Simulation summary

| Formula | Space group | Functional | Result | observed |
|---|---|---|---|---|
| Cs2Pb2O3 | I213 | GGA-PBE | density 6.00 g/cm³; energy above competing phases -44 meV/atom; cohesive energy 3.61 eV/atom | - |
| RbFeTe2 | I-4m2 | HSE06 hybrid DFT | calculated least direct gap 1.14 eV; density 4.79 g/cm³ | - |
| Li7N2F | Cmmm | r2SCANh | calculated band gap 3.21 eV | - |
| RbTl4Br2Cl3 | Immm | HSEsol | volume 34.1 Å³ per atom | - |
| AgGaSe2 | P3221 | r2SCAN+rVV10 | net moment 0.00 μB per atom | - |
| NbTeCl3 | P-1 | r2SCAN+rVV10 | density 3.99 g/cm³; energy above competing phases 68 meV/atom; cohesive energy 3.90 eV/atom | - |
| Tl2CuFeO5 | P-6m2 | r2SCAN meta-GGA | largest atomic moment 3.72 μB; magnetisation 0.00 T; size of the spin polarisation at Fermi level 0.0 %; lead of parallel spins over the best other order -209 meV per magnetic atom | - |
| α-nitrate of potash | - | r2SCAN+rVV10 | net moment 0.00 μB per atom | - |
| Rb2SnO2 | P212121 | GGA-PBE | net moment 0.00 μB per atom | - |
| caesium metaborate | Cmc2_1 | r2SCAN meta-GGA | net moment 0.00 μB per atom | - |
| K3NCl6 | P3 | HSE06 hybrid DFT | calculated least direct gap 3.83 eV | - |
| Ba7BrClF12 | P-6 | GW (G₀W₀@r2SCAN) | calculated band gap 8.99 eV | - |
| Mg2SbN3 | P4_2/mnm | r2SCANh | calculated least direct gap 2.71 eV; density 4.21 g/cm³ | - |
| Rb3I2 | R-3m | r2SCAN+rVV10 | density 2.90 g/cm³; energy above competing phases 36 meV/atom; cohesive energy 2.41 eV/atom; states at Fermi level 0.20 per eV per atom | - |
| YbVO4 | F-43m | DFT-LDA | net moment 0.17 μB per atom | - |
| cinnabar mercury(II) telluride | - | r2SCAN+rVV10 | density 8.84 g/cm³; energy above competing phases 9 meV/atom; cohesive energy 1.78 eV/atom | HgTe (F-43m): density = 8.17 g/cm³, cohesive energy = 295 kJ/mol, or 1.53 eV per atom (heats of formation) |